Simulation summary

Calculations on L12 Cu3Pd with r²SCAN+SOC yield a near-Fermi-level density of states (DOS, window half-width ≈ 0.4 eV) of 0.364 states/eV per atom.

With hybrid DFT (HSE06), we obtain for Hf substituting for Zr (site 1 of 2) in Ti2Zr2MoC5 [R3m] (1 in 8) a near-Fermi-level density of states (DOS, window half-width ≈ 0.4 eV) of 0.179 states/eV per atom.

Calculations on arsenic on the tin site (As_Sn) (site 3 of 4) in Sn6AuNi [C2/m, #12] (1 in 24) with OFR2 yield a near-Fermi-level density of states (DOS, window half-width ≈ 0.4 eV) of 0.481 states/eV per atom.

Calculations on a neutral aluminum-on-iridium antisite defect (Al_Ir) in Al3Ir2La [P6/mmm, #191] (36-atom cell) with DFT (r2SCAN) yield a near-Fermi-level density of states (DOS, window half-width ≈ 0.4 eV) of 0.549 states/eV per atom.

Calculations on Cu3BeS4 [P-43m, #215] with hybrid DFT (HSE06) yield a near-Fermi-level density of states (DOS, window half-width ≈ 0.4 eV) of 0.393 states/eV per atom.

With MS-B86bl, we obtain for silver on the rhodium site (Ag_Rh) in Al5Rh [I4/mcm, #140] (12.5% Ag) a near-Fermi-level density of states (DOS, window half-width ≈ 0.4 eV) of 0.307 states/eV per atom.

With DFT (r2SCAN), we obtain for Co4IrZr [F-43m, #216] a near-Fermi-level density of states (DOS, window half-width ≈ 0.4 eV) of 0.989 states/eV per atom, a spin polarization P close to the Fermi level of -54.30 % and a maximum local spin moment of 1.869 Bohr magnetons.

Calculations on sodium on the tantalum site (Na_Ta) in L12 Rh3Ta (1 in 8) with hybrid DFT (HSE06) yield a near-Fermi-level density of states (DOS, window half-width ≈ 0.4 eV) of 0.416 states/eV per atom.

With DFT (PBEsol), we obtain for a neutral magnesium-on-indium antisite defect (Mg_In) in InNi3Mg2 [P6_3/mmc, #194] (36-atom cell) a near-Fermi-level density of states (DOS, window half-width ≈ 0.4 eV) of 0.685 states/eV per atom.

Calculations on a neutral calcium-on-copper antisite defect (Ca_Cu) in Cu2CaSrP2 [P-3m1, #164] (24-atom cell) with r²SCAN+rVV10 yield a near-Fermi-level density of states (DOS, window half-width ≈ 0.4 eV) of 0.301 states/eV per atom.

With hybrid DFT (HSE06), we obtain for neutral interstitial cobalt (Co_i) in In6Cu3Co [P3m1, #156] (30-atom cell) a near-Fermi-level density of states (DOS, window half-width ≈ 0.4 eV) of 0.261 states/eV per atom, a spin polarization P close to the Fermi level of -1.23 %, a net spin magnetization integrated over the cell of 4.672 Bohr magnetons and a maximum local spin moment of 1.818 Bohr magnetons.

Calculations on Ta3Mo13 [Pm-3m] with hybrid DFT (HSE06) (remark: doubtful) yield a near-Fermi-level density of states (DOS, window half-width ≈ 0.4 eV) of 0.357 states/eV per atom.

With hybrid DFT (HSE06), we obtain for antimony on the molybdenum site (Sb_Mo) (site 2 of 2) in TaMo2TiSe8 [Pmm2, #25] (1 in 8) a near-Fermi-level density of states (DOS, window half-width ≈ 0.4 eV) of 0.276 states/eV per atom.

With SCAN+rVV10, we obtain for TaIr5Al4 [P4/mmm] a near-Fermi-level density of states (DOS, window half-width ≈ 0.4 eV) of 0.184 states/eV per atom.

Calculations on Au substituting for Pd (next to 2 Ga, 2 In and 7 Pd) in Pd8InGa2 [Immm] (1 in 24) with DFT (PBEsol) yield a near-Fermi-level density of states (DOS, window half-width ≈ 0.4 eV) of 0.403 states/eV per atom.

With SCAN, we obtain for zirconium on the niobium site (Zr_Nb) (next to 2 Al and 12 Nb) in AlNb8 [Fmmm, #69] (12.5% Zr) a near-Fermi-level density of states (DOS, window half-width ≈ 0.4 eV) of 1.052 states/eV per atom.

Calculations on tellurium on the phosphorus site (Te_P) in NiAs-type AlP (1 in 18) with HSEsol yield a near-Fermi-level density of states (DOS, window half-width ≈ 0.4 eV) of 0.050 states/eV per atom.

With DFT (PBEsol), we obtain for La8GeSe4S3 [R-3m, #166] a near-Fermi-level density of states (DOS, window half-width ≈ 0.4 eV) of 0.496 states/eV per atom, an isotropic shear modulus μ (Hill approximation) of 40.38 GPa, a Young's modulus (Voigt–Reuss–Hill average) of 103.3 GPa, a c11 of 129.6 GPa, a c12 of 41.32 GPa and a c13 of 62.98 GPa.

With AM05, we obtain for ordered Ta1.75Nb0.25C [Pm, #6] a near-Fermi-level density of states (DOS, window half-width ≈ 0.4 eV) of 0.280 states/eV per atom.

Calculations on Hf2Ti2SSe7 [P3m1] with DFT (LDA) (remark: doubtful: the average over energy may be far from the value at the Fermi level itself, and can even change the other way) yield a near-Fermi-level density of states (DOS, window half-width ≈ 0.4 eV) of 0.289 states/eV per atom.

Calculations on Ti5NbCo6 [C2/m] with DFT (PBEsol) (remark: doubtful: it relaxed to a cell whose proportions differ from the given one's by over 8%) yield a near-Fermi-level density of states (DOS, window half-width ≈ 0.4 eV) of 0.922 states/eV per atom.

With TM, we obtain for neutral carbon at an interstitial site (C_i) in Zn8IrMg3 [Cm, #8] (36-atom cell) a near-Fermi-level density of states (DOS, window half-width ≈ 0.4 eV) of 0.248 states/eV per atom.

With r²SCAN+rVV10, we obtain for a substitutional platinum dopant (Pt_Fe) in fcc Fe (1 in 27) a near-Fermi-level density of states (DOS, window half-width ≈ 0.4 eV) of 0.862 states/eV per atom, a spin polarization P close to the Fermi level of -66.61 %, a net spin magnetization integrated over the cell of 74.33 Bohr magnetons and a maximum local spin moment of 2.951 Bohr magnetons.

With DFT (PBEsol), we obtain for CoRu5MoW [Amm2, #38] a near-Fermi-level density of states (DOS, window half-width ≈ 0.4 eV) of 0.905 states/eV per atom.

With hybrid DFT (HSE06), we obtain for a neutral Ba interstitial in Ba2Pd6AlB [C2/m] (30-atom cell) a near-Fermi-level density of states (DOS, window half-width ≈ 0.4 eV) of 0.298 states/eV per atom.

With DFT (r2SCAN), we obtain for neutral interstitial aluminum (Al_i) in Al5Ti2 [I4/mmm, #139] (35-atom cell) a near-Fermi-level density of states (DOS, window half-width ≈ 0.4 eV) of 0.598 states/eV per atom.

Calculations on a neutral hafnium-on-platinum antisite defect (Hf_Pt) (site 3 of 4) in BiPt9Hf2 [P4/mmm, #123] (24-atom cell) with hybrid DFT (HSE06) yield a near-Fermi-level density of states (DOS, window half-width ≈ 0.4 eV) of 0.369 states/eV per atom.

With r²SCAN+SOC, we obtain for Y substituting for Pt in L12 TiPt3 [Pm-3m] (1 in 24) a near-Fermi-level density of states (DOS, window half-width ≈ 0.4 eV) of 0.641 states/eV per atom.

With HSE03, we obtain for Ni3Ti2 [Cmcm, #63] a near-Fermi-level density of states (DOS, window half-width ≈ 0.4 eV) of 0.512 states/eV per atom.

With optPBE-vdW, we obtain for Ir8NbSn15 [F-43m] a near-Fermi-level density of states (DOS, window half-width ≈ 0.4 eV) of 0.420 states/eV per atom.

With r²SCAN+SOC, we obtain for gold on the zirconium site (Au_Zr) in AlB2-type ZrB2 (1 in 8) a near-Fermi-level density of states (DOS, window half-width ≈ 0.4 eV) of 0.158 states/eV per atom.

With DFT (PBEsol), we obtain for gallium on the aluminum site (Ga_Al) (next to 6 Al and 6 Zn) in Al3Zn2 [P-3m1, #164] (1 in 21) a near-Fermi-level density of states (DOS, window half-width ≈ 0.4 eV) of 0.348 states/eV per atom.